Relaxed structures from a DFT study of an NbOI2-type monolayer of TiOCl2

They can include metastable forms, forms that only their symmetry keeps from distorting, and reference structures, such as a clean host or a free molecule. Many lattices were held, and may come from another functional.

A free-standing sheet (4 Cl, 2 O and 2 Ti atoms), relaxed in r2SCAN+rVV10 with the lattice free:
8
Lattice="3.7471 0 0 0 6.9404 0 0 0 18" pbc="T T F"
Cl 3.737 0 7.32
Cl 3.737 3.47 7.32
Ti 0.203 1.735 9
O 1.887 1.735 9
Ti 0.203 5.205 9
O 1.887 5.205 9
Cl 3.737 0 10.68
Cl 3.737 3.47 10.68

A free-standing sheet (4 Cl, 2 O and 2 Ti atoms), relaxed in r2SCAN+rVV10:
8
Lattice="3.7471 0 0 0 6.9404 0 0 0 18" pbc="T T F"
Cl 0.049 0 7.312
Cl 0.049 3.47 7.312
Ti 0.049 1.735 9
O 1.923 1.735 9
Ti 0.049 5.205 9
O 1.923 5.205 9
Cl 0.049 0 10.688
Cl 0.049 3.47 10.688

A free-standing sheet (4 Cl, 2 O and 2 Ti atoms), relaxed in r2SCAN+rVV10:
8
Lattice="3.7471 0 0 0 6.9404 0 0 0 18" pbc="T T F"
Cl 3.737 0 7.325
Cl 3.737 3.47 7.324
Ti 0.203 1.735 9.005
O 1.887 1.735 9.005
Ti 0.203 5.205 9.005
O 1.887 5.205 9.005
Cl 3.737 0 10.685
Cl 3.737 3.47 10.685

A free-standing sheet (4 Cl, 2 O and 2 Ti atoms), relaxed in r2SCAN+rVV10:
8
Lattice="3.7471 0 0 0 6.9404 0 0 0 18" pbc="T T F"
Cl 0.049 0 7.318
Cl 0.049 3.47 7.318
O 1.898 1.735 9
Ti 3.581 1.735 9
Ti 0.265 5.205 9
O 1.948 5.205 9
Cl 0.049 0 10.682
Cl 0.049 3.47 10.682

A free-standing sheet (4 Cl, 2 O and 2 Ti atoms), relaxed in r2SCAN+rVV10 with the lattice free:
8
Lattice="3.657 0 0 0 6.9681 0 0 0 18" pbc="T T F"
Cl 0.048 0 7.311
Cl 0.048 3.484 7.311
Ti 0.048 1.742 9
O 1.877 1.742 9
Ti 0.048 5.226 9
O 1.877 5.226 9
Cl 0.048 0 10.689
Cl 0.048 3.484 10.689

A free-standing sheet (4 Cl, 2 O and 2 Ti atoms), relaxed in r2SCAN+rVV10 with the lattice free:
8
Lattice="3.751 0 0 0 6.9269 0 0 0 18" pbc="T T F"
Cl 0.049 0 7.317
Cl 0.049 3.463 7.317
O 1.899 1.732 9
Ti 3.581 1.732 9
Ti 0.268 5.195 9
O 1.951 5.195 9
Cl 0.049 0 10.683
Cl 0.049 3.463 10.683

A free-standing sheet (4 Cl, 2 O and 2 Ti atoms), relaxed in r2SCAN+rVV10 while held at one point of the path of reversal:
8
Lattice="3.7471 0 0 0 6.9404 0 0 0 18" pbc="T T F"
Cl 0.049 0 7.324
Cl 0.049 3.47 7.323
O 1.898 1.735 9.005
Ti 3.58 1.735 9.005
Ti 0.265 5.205 9.004
O 1.948 5.205 9.004
Cl 0.049 0 10.687
Cl 0.049 3.471 10.686

A free-standing sheet (8 Cl, 4 O and 4 Ti atoms), relaxed in r2SCAN+rVV10:
16
Lattice="3.7471 0 0 0 13.8809 0 0 0 18" pbc="T T F"
Cl 0.043 0 7.321
Cl 0.049 3.47 7.318
Cl 0.056 6.94 7.321
Cl 0.049 10.411 7.318
O 1.894 1.734 9
Ti 3.578 1.737 9
Ti 0.268 5.203 9
O 1.952 5.206 9
Ti 0.268 8.677 9
O 1.952 8.675 9
O 1.894 12.146 9
Ti 3.578 12.144 9
Cl 0.043 0 10.679
Cl 0.049 3.47 10.682
Cl 0.056 6.94 10.679
Cl 0.049 10.411 10.682

A free-standing sheet (8 Cl, 4 O and 4 Ti atoms), relaxed in r2SCAN+rVV10:
16
Lattice="3.7471 0 0 0 13.8809 0 0 0 18" pbc="T T F"
Cl 3.737 0 7.32
Cl 3.737 3.47 7.32
Cl 3.737 6.94 7.32
Cl 3.737 10.411 7.32
Ti 0.203 1.735 9
O 1.888 1.735 9
Ti 0.203 5.205 9
O 1.888 5.205 9
Ti 0.203 8.676 9
O 1.888 8.676 9
Ti 0.203 12.146 9
O 1.888 12.146 9
Cl 3.737 0 10.68
Cl 3.737 3.47 10.68
Cl 3.737 6.94 10.68
Cl 3.737 10.411 10.68

A free-standing sheet (4 Cl, 2 O and 2 Ti atoms), relaxed in r2SCAN with the lattice free:
8
Lattice="3.764 0 0 0 6.9754 0 0 0 18" pbc="T T F"
Cl 3.754 0 7.323
Cl 3.754 3.488 7.323
Ti 0.21 1.744 9
O 1.89 1.744 9
Ti 0.21 5.232 9
O 1.89 5.232 9
Cl 3.754 0 10.677
Cl 3.754 3.488 10.677

A free-standing sheet (4 Cl, 2 O and 2 Ti atoms), relaxed in r2SCAN:
8
Lattice="3.764 0 0 0 6.9754 0 0 0 18" pbc="T T F"
Cl 0.05 0 7.315
Cl 0.05 3.488 7.315
Ti 0.05 1.744 9
O 1.932 1.744 9
Ti 0.05 5.232 9
O 1.932 5.232 9
Cl 0.05 0 10.685
Cl 0.05 3.488 10.685

A free-standing sheet (4 Cl, 2 O and 2 Ti atoms), relaxed in r2SCAN:
8
Lattice="3.764 0 0 0 6.9754 0 0 0 18" pbc="T T F"
Cl 3.754 0 7.328
Cl 3.754 3.488 7.328
Ti 0.21 1.744 9.005
O 1.89 1.744 9.005
Ti 0.21 5.231 9.005
O 1.89 5.232 9.005
Cl 3.754 0 10.682
Cl 3.754 3.488 10.682

A free-standing sheet (4 Cl, 2 O and 2 Ti atoms), relaxed in r2SCAN:
8
Lattice="3.764 0 0 0 6.9754 0 0 0 18" pbc="T T F"
Cl 0.05 0 7.322
Cl 0.05 3.488 7.322
O 1.911 1.744 9
Ti 3.59 1.744 9
Ti 0.273 5.232 9
O 1.952 5.232 9
Cl 0.05 0 10.678
Cl 0.05 3.488 10.678

A free-standing sheet (4 Cl, 2 O and 2 Ti atoms), relaxed in r2SCAN with the lattice free:
8
Lattice="3.6621 0 0 0 7.0073 0 0 0 18" pbc="T T F"
Cl 0.048 0 7.314
Cl 0.048 3.504 7.314
Ti 0.048 1.752 9
O 1.879 1.752 9
Ti 0.048 5.255 9
O 1.879 5.255 9
Cl 0.048 0 10.686
Cl 0.048 3.504 10.686

A free-standing sheet (4 Cl, 2 O and 2 Ti atoms), relaxed in r2SCAN with the lattice free:
8
Lattice="3.7682 0 0 0 6.962 0 0 0 18" pbc="T T F"
Cl 0.05 0 7.321
Cl 0.05 3.481 7.321
O 1.913 1.74 9
Ti 3.591 1.74 9
Ti 0.276 5.221 9
O 1.954 5.221 9
Cl 0.05 0 10.679
Cl 0.05 3.481 10.679

A free-standing sheet (4 Cl, 2 O and 2 Ti atoms), relaxed in r2SCAN while held at one point of the path of reversal:
8
Lattice="3.764 0 0 0 6.9754 0 0 0 18" pbc="T T F"
Cl 0.05 0 7.327
Cl 0.049 3.487 7.327
O 1.912 1.744 9.005
Ti 3.59 1.743 9.006
Ti 0.273 5.232 9.004
O 1.951 5.232 9.005
Cl 0.05 0 10.683
Cl 0.049 3.488 10.683

A free-standing sheet (8 Cl, 4 O and 4 Ti atoms), relaxed in r2SCAN:
16
Lattice="3.764 0 0 0 13.9509 0 0 0 18" pbc="T T F"
Cl 0.044 0 7.324
Cl 0.05 3.488 7.321
Cl 0.055 6.975 7.324
Cl 0.05 10.463 7.321
O 1.908 1.743 9
Ti 3.588 1.746 9
Ti 0.275 5.23 9
O 1.955 5.232 9
Ti 0.275 8.721 9
O 1.955 8.719 9
O 1.908 12.208 9
Ti 3.588 12.205 9
Cl 0.044 0 10.676
Cl 0.05 3.488 10.679
Cl 0.055 6.975 10.676
Cl 0.05 10.463 10.679

A free-standing sheet (8 Cl, 4 O and 4 Ti atoms), relaxed in r2SCAN:
16
Lattice="3.764 0 0 0 13.9509 0 0 0 18" pbc="T T F"
Cl 3.753 0 7.324
Cl 3.753 3.488 7.324
Cl 3.753 6.975 7.324
Cl 3.753 10.463 7.324
Ti 0.21 1.744 9
O 1.891 1.744 9
Ti 0.21 5.232 9
O 1.891 5.232 9
Ti 0.21 8.719 9
O 1.891 8.719 9
Ti 0.21 12.207 9
O 1.891 12.207 9
Cl 3.753 0 10.676
Cl 3.753 3.488 10.676
Cl 3.753 6.975 10.676
Cl 3.753 10.463 10.676

A free-standing sheet (4 Cl, 2 O and 2 Ti atoms), relaxed in PBEsol with the lattice free:
8
Lattice="3.7514 0 0 0 6.9042 0 0 0 18" pbc="T T F"
Cl 3.739 0 7.328
Cl 3.739 3.452 7.329
Ti 0.205 1.726 9
O 1.893 1.726 9
Ti 0.205 5.178 9
O 1.893 5.178 9
Cl 3.739 0 10.672
Cl 3.739 3.452 10.671

A free-standing sheet (4 Cl, 2 O and 2 Ti atoms), relaxed in PBEsol:
8
Lattice="3.7514 0 0 0 6.9042 0 0 0 18" pbc="T T F"
Cl 0.049 0 7.32
Cl 0.049 3.452 7.32
Ti 0.049 1.726 9
O 1.925 1.726 9
Ti 0.049 5.178 9
O 1.925 5.178 9
Cl 0.049 0 10.68
Cl 0.049 3.452 10.68

A free-standing sheet (4 Cl, 2 O and 2 Ti atoms), relaxed in PBEsol:
8
Lattice="3.7514 0 0 0 6.9042 0 0 0 18" pbc="T T F"
Cl 3.739 0 7.334
Cl 3.739 3.452 7.333
Ti 0.205 1.726 9.005
O 1.893 1.726 9.005
Ti 0.205 5.178 9.005
O 1.893 5.178 9.005
Cl 3.739 0 10.677
Cl 3.739 3.452 10.677

A free-standing sheet (4 Cl, 2 O and 2 Ti atoms), relaxed in PBEsol:
8
Lattice="3.7514 0 0 0 6.9042 0 0 0 18" pbc="T T F"
Cl 0.049 0 7.327
Cl 0.049 3.452 7.327
O 1.898 1.726 9
Ti 3.586 1.726 9
Ti 0.264 5.178 9
O 1.952 5.178 9
Cl 0.049 0 10.673
Cl 0.049 3.452 10.673

A free-standing sheet (4 Cl, 2 O and 2 Ti atoms), relaxed in PBEsol with the lattice free:
8
Lattice="3.6613 0 0 0 6.9375 0 0 0 18" pbc="T T F"
Cl 0.048 0 7.32
Cl 0.048 3.469 7.32
Ti 0.048 1.734 9
O 1.879 1.734 9
Ti 0.048 5.203 9
O 1.879 5.203 9
Cl 0.048 0 10.68
Cl 0.048 3.469 10.68

A free-standing sheet (4 Cl, 2 O and 2 Ti atoms), relaxed in PBEsol with the lattice free:
8
Lattice="3.7529 0 0 0 6.8933 0 0 0 18" pbc="T T F"
Cl 0.049 0 7.325
Cl 0.049 3.447 7.325
O 1.898 1.723 9
Ti 3.586 1.723 9
Ti 0.266 5.17 9
O 1.954 5.17 9
Cl 0.049 0 10.675
Cl 0.049 3.447 10.675

A free-standing sheet (4 Cl, 2 O and 2 Ti atoms), relaxed in PBEsol while held at one point of the path of reversal:
8
Lattice="3.7514 0 0 0 6.9042 0 0 0 18" pbc="T T F"
Cl 0.049 0 7.332
Cl 0.049 3.452 7.332
O 1.898 1.726 9.005
Ti 3.586 1.726 9.005
Ti 0.264 5.178 9.004
O 1.952 5.178 9.005
Cl 0.049 0.001 10.678
Cl 0.049 3.453 10.678

A free-standing sheet (8 Cl, 4 O and 4 Ti atoms), relaxed in PBEsol:
16
Lattice="3.7514 0 0 0 13.8084 0 0 0 18" pbc="T T F"
Cl 0.047 0 7.329
Cl 0.049 3.452 7.326
Cl 0.052 6.904 7.329
Cl 0.049 10.356 7.326
O 1.894 1.723 9
Ti 3.583 1.727 9
Ti 0.267 5.177 9
O 1.956 5.181 9
Ti 0.267 8.632 9
O 1.956 8.628 9
O 1.894 12.085 9
Ti 3.583 12.081 9
Cl 0.047 0 10.671
Cl 0.049 3.452 10.674
Cl 0.052 6.904 10.671
Cl 0.049 10.356 10.674

A free-standing sheet (8 Cl, 4 O and 4 Ti atoms), relaxed in PBEsol:
16
Lattice="3.7514 0 0 0 13.8084 0 0 0 18" pbc="T T F"
Cl 3.739 0 7.328
Cl 3.739 3.452 7.328
Cl 3.739 6.904 7.328
Cl 3.739 10.356 7.328
Ti 0.204 1.726 9
O 1.894 1.726 9
Ti 0.204 5.178 9
O 1.894 5.178 9
Ti 0.204 8.63 9
O 1.894 8.63 9
Ti 0.204 12.082 9
O 1.894 12.082 9
Cl 3.739 0 10.672
Cl 3.739 3.452 10.672
Cl 3.739 6.904 10.672
Cl 3.739 10.356 10.672

A free-standing sheet (4 Cl, 2 O and 2 Ti atoms), relaxed in LDA with the lattice free:
8
Lattice="3.6978 0 0 0 6.8157 0 0 0 18" pbc="T T F"
Cl 3.688 0 7.336
Cl 3.688 3.408 7.337
Ti 0.183 1.704 9
O 1.881 1.704 9
Ti 0.183 5.112 9
O 1.881 5.112 9
Cl 3.688 0 10.664
Cl 3.688 3.408 10.663

A free-standing sheet (4 Cl, 2 O and 2 Ti atoms), relaxed in LDA:
8
Lattice="3.6978 0 0 0 6.8157 0 0 0 18" pbc="T T F"
Cl 0.049 0 7.329
Cl 0.049 3.408 7.329
Ti 0.049 1.704 9
O 1.898 1.704 9
Ti 0.049 5.112 9
O 1.898 5.112 9
Cl 0.049 0 10.671
Cl 0.049 3.408 10.671

A free-standing sheet (4 Cl, 2 O and 2 Ti atoms), relaxed in LDA:
8
Lattice="3.6978 0 0 0 6.8157 0 0 0 18" pbc="T T F"
Cl 3.687 0 7.342
Cl 3.688 3.408 7.342
Ti 0.183 1.704 9.005
O 1.88 1.704 9.005
Ti 0.183 5.111 9.005
O 1.881 5.111 9.005
Cl 3.688 0 10.669
Cl 3.688 3.408 10.669

A free-standing sheet (4 Cl, 2 O and 2 Ti atoms), relaxed in LDA:
8
Lattice="3.6978 0 0 0 6.8157 0 0 0 18" pbc="T T F"
Cl 0.049 0 7.335
Cl 0.049 3.408 7.335
O 1.859 1.704 9
Ti 3.556 1.704 9
Ti 0.239 5.112 9
O 1.936 5.112 9
Cl 0.049 0 10.665
Cl 0.049 3.408 10.665

A free-standing sheet (4 Cl, 2 O and 2 Ti atoms), relaxed in LDA with the lattice free:
8
Lattice="3.6372 0 0 0 6.8418 0 0 0 18" pbc="T T F"
Cl 0.048 0 7.329
Cl 0.048 3.421 7.329
Ti 0.048 1.71 9
O 1.866 1.71 9
Ti 0.048 5.131 9
O 1.866 5.131 9
Cl 0.048 0 10.671
Cl 0.048 3.421 10.671

A free-standing sheet (4 Cl, 2 O and 2 Ti atoms), relaxed in LDA with the lattice free:
8
Lattice="3.698 0 0 0 6.8064 0 0 0 18" pbc="T T F"
Cl 0.049 0 7.334
Cl 0.049 3.403 7.334
O 1.859 1.702 9
Ti 3.556 1.702 9
Ti 0.239 5.105 9
O 1.937 5.105 9
Cl 0.049 0 10.666
Cl 0.049 3.403 10.666

A free-standing sheet (4 Cl, 2 O and 2 Ti atoms), relaxed in LDA while held at one point of the path of reversal:
8
Lattice="3.6978 0 0 0 6.8157 0 0 0 18" pbc="T T F"
Cl 0.049 0 7.34
Cl 0.049 3.407 7.34
O 1.859 1.704 9.005
Ti 3.556 1.704 9.006
Ti 0.239 5.112 9.004
O 1.936 5.112 9.004
Cl 0.048 0 10.67
Cl 0.049 3.409 10.67

A free-standing sheet (8 Cl, 4 O and 4 Ti atoms), relaxed in LDA:
16
Lattice="3.6978 0 0 0 13.6315 0 0 0 18" pbc="T T F"
Cl 0.046 0 7.337
Cl 0.049 3.408 7.335
Cl 0.051 6.816 7.337
Cl 0.049 10.224 7.335
O 1.855 1.701 9
Ti 3.553 1.705 9
Ti 0.242 5.111 9
O 1.94 5.115 9
Ti 0.242 8.521 9
O 1.94 8.516 9
O 1.855 11.931 9
Ti 3.553 11.926 9
Cl 0.046 0 10.663
Cl 0.049 3.408 10.665
Cl 0.051 6.816 10.663
Cl 0.049 10.224 10.665

A free-standing sheet (8 Cl, 4 O and 4 Ti atoms), relaxed in LDA:
16
Lattice="3.6978 0 0 0 13.6315 0 0 0 18" pbc="T T F"
Cl 3.688 0 7.337
Cl 3.688 3.408 7.337
Cl 3.688 6.816 7.337
Cl 3.688 10.224 7.337
Ti 0.183 1.704 9
O 1.881 1.704 9
Ti 0.183 5.112 9
O 1.881 5.112 9
Ti 0.183 8.52 9
O 1.881 8.52 9
Ti 0.183 11.928 9
O 1.881 11.927 9
Cl 3.688 0 10.663
Cl 3.688 3.408 10.663
Cl 3.688 6.816 10.663
Cl 3.688 10.224 10.663

A free-standing sheet (8 Cl, 4 O and 4 Ti atoms), loosely relaxed in r2SCAN+rVV10:
16
Lattice="3.7471 0 0 0 13.8809 0 0 0 18" pbc="T T F"
Cl 0.075 3.422 7.321
Cl 0.08 6.892 7.318
Cl 0.08 10.36 7.318
Cl 0.075 13.83 7.321
O 1.923 1.685 9
Ti 3.608 1.686 9.001
O 1.925 5.155 9
Ti 3.609 5.159 9
Ti 0.295 8.626 9
O 1.979 8.626 8.999
O 1.925 12.096 9
Ti 3.609 12.093 9
Cl 0.075 3.422 10.68
Cl 0.08 6.893 10.682
Cl 0.08 10.36 10.682
Cl 0.075 13.83 10.68

A free-standing sheet (8 Cl, 4 O and 4 Ti atoms), loosely relaxed in r2SCAN+rVV10:
16
Lattice="3.7471 0 0 0 13.8809 0 0 0 18" pbc="T T F"
Cl 0.09 0.039 7.321
Cl 0.085 3.51 7.318
Cl 0.08 6.98 7.322
Cl 0.085 10.449 7.319
Ti 0.302 1.777 9
O 1.986 1.774 9
O 1.93 5.246 9
Ti 3.614 5.243 9.001
O 1.93 8.714 9.001
Ti 3.614 8.717 9.001
Ti 0.302 12.183 9
O 1.986 12.186 9
Cl 0.09 0.04 10.679
Cl 0.085 3.51 10.682
Cl 0.079 6.98 10.68
Cl 0.085 10.45 10.683
